Simulation summary

reaction HCl* → Cl* + H* on Ru/Si-terminated CsCl-type RuSi(110) precovered with 6.2 P per nm², in-plane cell area 0.97 nm² | optB88-vdW//rev-vdW-DF2 (remark: not checked against measurements; the surface itself rearranges) | surface reaction energy ΔE, each adsorbate in its own cell -0.58 eV
CH3CH2I* dissociation to CH2CH2I* + H* on Cl/Rh(111) with 6.0 Cl atoms/nm², in-plane cell area 1.01 nm² | r2SCAN+rVV10//rev-vdW-DF2 (remark: not checked against measurements; the slab's lower magnetic state isn't used) | surface reaction energy ΔE, each adsorbate in its own cell 0.56 eV
adsorbed AlH3I → adsorbed AlH3 + adsorbed I on θ-CuAl2(101) with Al/Cu termination | optB88-vdW//rev-vdW-DF2 (remark: this method puts whole depositions too far uphill) | surface reaction energy ΔE, each adsorbate in its own cell -0.34 eV
otherwise H-covered Ge(001)-2×1, reaction F* + H* → HF(g) (recombinative desorption) at facing atoms of two dimer rows (Ge-F and Ge-H), 2.56 nm² cell | r2SCAN+rVV10 (remark: not checked against measurements; a state with two lone dangling bonds may have a lower, spin-polarized form) | reaction energy to the separated products 2.08 eV | ΔE_rxn (adsorbed products, before desorption) 1.81 eV | desorption energy of the gaseous product 0.27 eV
NH3(ads) → NH2(ads) + H(ads) on Al-terminated NiAl(100) | optB88-vdW//rev-vdW-DF2 (remark: not checked against measurements) | surface reaction energy ΔE, each adsorbate in its own cell -1.10 eV
reaction Ru(Cp)* + H* → Ru* + CpH* on Al/Ru-terminated RuAl(110) | rev-vdW-DF2 (remark: this method puts whole depositions too far uphill) | surface reaction energy ΔE, each adsorbate in its own cell 1.20 eV
surface reaction cyclo[CH2CH2CH2CH2CH](ads) → cyclo[CH2CH2CH2CHCH](ads) + H(ads) on Cu(111) | RPBE//rev-vdW-DF2 (remark: not checked against measurements) | surface reaction energy ΔE, each adsorbate in its own cell -0.11 eV
reaction SiN(C(CH3)(NCH3))(CH3)* → Me-amd* + Si* on Co/Si-terminated CoSi2(110), Me-amd: N,N'-dimethylacetamidinate | r2SCAN+rVV10//rev-vdW-DF2 (remark: not checked against measurements) | surface reaction energy ΔE, each adsorbate in its own cell 0.21 eV
isomerization of adsorbed cyclo[C(CH3)N(CH3)SiHN(CH3)] to adsorbed SiHN(C(CH3)(NCH3))(CH3) on the (111) facet of Ni | optB88-vdW//rev-vdW-DF2 (remark: not checked against measurements) | surface reaction energy ΔE, each adsorbate in its own cell -0.42 eV
Cl abstraction by adsorbed Al(CH3CH(CH2)CH3)2 from CuCl* on Al/Cu-terminated η2-CuAl(001) (lattice axes ordered b < c < a), forming Al(CH3CH(CH2)CH3)2Cl* and Cu* | optB88-vdW//rev-vdW-DF2 (remark: this method puts whole depositions too far uphill) | surface reaction energy ΔE, each adsorbate in its own cell -0.10 eV
reaction Hf(CH3O)(MeCp)2(CH3)* + H* → Hf(CH3O)(MeCp)(CH3)* + MeCpH* on Si-terminated HfSi(210) (axes b < c < a), MeCpH: 1-methylcyclopentadiene | r2SCAN+rVV10//rev-vdW-DF2 (remark: this method puts whole depositions too far uphill) | surface reaction energy ΔE, each adsorbate in its own cell -0.51 eV
reaction IrF* → Ir* + F* on Si-terminated IrSi(011) (axes b < a < c) precovered with 5.1 F per nm², in-plane cell area 1.57 nm² | RPBE//rev-vdW-DF2 (remark: this method puts whole depositions too far uphill; the surface itself rearranges; the layer rearranges into a higher form than its reference, and a lower one may exist; an adsorbed state may be short-lived) | surface reaction energy ΔE, each adsorbate in its own cell 0.22 eV
decomposition of CH2NH* to CH2* + NH* on D0₂₃-structured (I4/mmm) ZrAl3(110) with Al termination | r2SCAN+rVV10//rev-vdW-DF2 (remark: not checked against measurements) | surface reaction energy ΔE, each adsorbate in its own cell -1.42 eV
H-covered Si0.5Ge0.5(100) surface (2×1, 1 H on each dimer atom), etch step (*Ge)(*GeH)(*Si)SiH + Cl2(g) → (*Ge)(*GeH)SiHCl + *SiCl (Cl2 breaking the Si-Si back bond), initial d(Si–H) = 1.49 Å, d(Si–Si) = 2.36 Å, d(Si–Ge) = 2.40 and 2.45 Å at the reacting Si, 2.36 Å bond cleaved, 1.22 nm² supercell | RPBE//r2SCAN+rVV10 (remark: not checked against measurements; one random arrangement of the alloy) | relative energy of the product (separated reactants = 0) -1.41 eV
reaction WOF4* + Si* → WOF3* + SiF* on Si-terminated tetragonal WSi2(112) precovered with 12.9 O per nm², in-plane cell area 1.24 nm² | RPBE//rev-vdW-DF2 (remark: this method puts whole depositions too far uphill; the surface itself rearranges; it may split as it lands; the layer rearranges into a higher form than its reference, and a lower one may exist; may include a further rebuilding of the surface) | surface reaction energy ΔE, each adsorbate in its own cell 0.84 eV
the reaction Ru(EtCp)2* + H* → Ru(EtCp)* + EtCpH* on Ru(10-11), EtCpH: 1-ethylcyclopentadiene | RPBE//rev-vdW-DF2 (remark: this method puts whole depositions too far uphill) | surface reaction energy ΔE, each adsorbate in its own cell -1.67 eV
SiH3CH3(ads) → SiH2CH3(ads) + H(ads) on Mo3Si(110) (Si termination, I precoverage 5.9 nm⁻²), in-plane cell area 1.35 nm² | RPBE//rev-vdW-DF2 (remark: not checked against measurements) | surface reaction energy ΔE, each adsorbate in its own cell 0.96 eV
the reaction NiH(tmeda)Cl* → Ni(tmeda)Cl* + H* on Al-terminated Ni2Al3(10-11), tmeda: tetramethylethylenediamine | rev-vdW-DF2 (remark: this method puts whole depositions too far uphill) | surface reaction energy ΔE, each adsorbate in its own cell -0.02 eV
Si(100)-(2×1) slab fully F-capped at the dimers, one F per dimer atom, etch step (*Si)2SiF2 + Br(g) → (*Si)SiBrF2 + *Si• (Br• breaking the Si-Si back bond; once the site has reacted with 1 F2), surface area of 1.18 nm² per cell | RPBE//r2SCAN+rVV10 (remark: not checked against measurements; without the halogen atom's spin-orbit coupling) | ΔE (separated reactants → product, best site) -0.98 eV
the reaction CH3OH* → CH3O* + H* on Mo(110) precovered with 5.3 Cl per nm², 1.12 nm² cell | r2SCAN+rVV10//rev-vdW-DF2 (remark: not checked against measurements) | surface reaction energy ΔE, each adsorbate in its own cell -1.38 eV
dissociation of adsorbed CH3CH(CH3)NH into adsorbed CH3CH(CH3)N and H on Ni/Si-terminated NiSi(010) (b < a < c setting) | RPBE//rev-vdW-DF2 (remark: not checked against measurements) | surface reaction energy ΔE, each adsorbate in its own cell -0.14 eV
a-Si3N4 slab carrying 4.3 F and 4.3 NH per nm² of surface, etch step (*N)2(*NH)SiF + HF(g) + NH3(g) → (*N)2SiF2···*NH2 + NH3(g) (HF adding across the Si-N back bond (to *NH), with NH3 as the proton's relay), at the Si initially bonded to F (1.59 Å) and three N (1.69, 1.80 and 1.84 Å), 1.16 nm² cell | HSE06-D3(BJ)//r2SCAN+rVV10 (remark: not checked against measurements; its edge-sharing tetrahedra may be unusually reactive; one patch of a glass that a learned potential made; one site of one small amorphous model; other bonds change too; the surface is metastable, as it has a lower form) | reaction energy from separated reactants to separated products -2.69 eV | final-state energy relative to the separated reactants (products still adsorbed) -3.40 eV | desorption energy of the gas-phase product 0.71 eV
CH3CH2OH* dissociation to CH3CHOH* + H* on Cl/Ir(111) with 7.8 Cl atoms/nm², in-plane cell area 1.03 nm² | r2SCAN+rVV10//rev-vdW-DF2 (remark: not checked against measurements; the layer rearranges into a higher form than its reference, and a lower one may exist; the search may have missed a lower arrangement of the layer) | surface reaction energy ΔE, each adsorbate in its own cell 0.87 eV
SiBrI* ⟶ SiBr* + I* on the Si-terminated ZrSi2(021) surface (c < a < b) | rev-vdW-DF2 (remark: not checked against measurements) | surface reaction energy ΔE, each adsorbate in its own cell -1.05 eV
non-crystalline SiO2 bearing 4.1 surface OH groups per nm², reaction (O)2ZrCl2* + H2O → (O)2ZrCl(OH)* + HCl (co-reactant's ligand exchange; following O-H* + ZrCl4 → O-ZrCl3* + HCl and then O-H* + O-ZrCl3* → (O)2ZrCl2* + HCl; the grafted Zr is bonded to two O and one OH of the surface), in-plane supercell area of 1.45 nm² | r2SCAN+rVV10 (remark: not checked against measurements; one patch of a glass that a learned potential made) | reaction energy from separated reactants to separated products 0.40 eV | reaction energy from separated reactants to separated products at the most favorable site found 0.27 eV | energy change on going from infinitely separated reactants to surface-bound products, before any desorb -0.20 eV | desorption energy of the gas-phase product 0.60 eV
amorphous ZnSnO3, reaction Sn-O + HF → Sn-F + H-O of one molecule with one Sn-O bond, at one 1.96 Å bond picked as typical, with the attacked Sn bonded to 5 O, and the leaving O to 1 Sn and 2 Zn at angles of 110° and 112° to the bond | r2SCAN on r2SCAN+rVV10 geometries (remark: the same calculation in r2SCAN+rVV10 missed its lab check on reaction energies; a learned potential made the glass; other bonds change too; the search is unsure in glasses with a metal; the molecule falls apart with no barrier; the attacked bond doesn't fully break; includes a lasting rearrangement of the glass) | overall reaction energy from the free gas molecule and guest-free glass to the product (negative if downhill) -0.61 eV
reaction Si2H6* + F* -> SiH3SiH2* + HF* on silicon-terminated TaSi2(10-12) precovered with 15.7 F/nm², in-plane cell area 1.53 nm² | r2SCAN+rVV10//rev-vdW-DF2 (remark: not checked against measurements; the surface itself rearranges; the layer rearranges into a lower form than its reference; it may split as it lands; the layer rearranges into a higher form than its reference, and a lower one may exist; an adsorbed state may be short-lived; the layer has a lower arrangement that the search missed; the search may have missed a lower arrangement of the layer; may include a further rebuilding of the surface) | surface reaction energy ΔE, each adsorbate in its own cell 1.77 eV
hydrogenated amorphous silicon, with 10% H (modelled as H12Si108), reaction Si-H + H2S → Si-SH + H2 of one molecule with one Si-H bond, at one 1.49 Å bond picked as typical, with the attacked Si bonded to 2 H and 2 Si, and the leaving H to 1 Si | PBE0-D3(BJ) on r2SCAN+rVV10 geometries (remark: the same calculation in r2SCAN+rVV10 missed its lab check on reaction energies; a learned potential made the glass; some cells of the glass have a lower form) | reaction energy (relative to the gas-phase molecule and pristine glass, by-product in the gas phase, negative if exothermic) -0.63 eV
reaction cyclo[CH2CH2CH2CHCHCH]* → chd* + H* on Si/Ti-terminated C54-TiSi2(131) (axes a < b < c), chd: 1,3-cyclohexadiene | optB88-vdW//rev-vdW-DF2 (remark: not checked against measurements) | surface reaction energy ΔE, each adsorbate in its own cell 0.15 eV
the reaction Al(CH3)3* → Al(CH3)2* + CH3* on Al-terminated γ-TiAl(110) precovered with 8.8 Cl per nm², 1.37 nm² cell | r2SCAN+rVV10//rev-vdW-DF2 (remark: this method puts whole depositions too far uphill; the surface itself rearranges; the layer rearranges into a lower form than its reference; an adsorbed state may be short-lived; the layer has a lower arrangement that the search missed; the search may have missed a lower arrangement of the layer; may include a further rebuilding of the surface; the layer is metastable; the slab's lower magnetic state isn't used) | surface reaction energy ΔE, each adsorbate in its own cell -0.63 eV
clean silicon (001) surface with a 2×1 reconstruction, reaction C (second layer) + Si (top layer) → C (top layer) + Si (second layer) (direct exchange between the top two layers; the two bonded atoms swap places directly, with no adatom or vacancy to help), A = 2.36 nm² per surface cell | RPBE//r2SCAN+rVV10 (remark: not checked against measurements; a bare dimer is flat rather than buckled in some state; the reference surface relaxed to a lower form) | reaction energy ΔE -0.33 eV
monoclinic HfO2(-111) with hydroxyl coverages of 2.3 OH/nm² (terminal) and 2.3 OH/nm² (bridging), reaction O-H* + Sb(OEt)3 → O-Sb(OEt)2* + EtOH (first ligand exchange), A = 1.31 nm² per surface cell | RPBE//r2SCAN+rVV10 (remark: not checked against measurements) | reaction energy at the most stable site found, from separated reactants to separated products -0.51 eV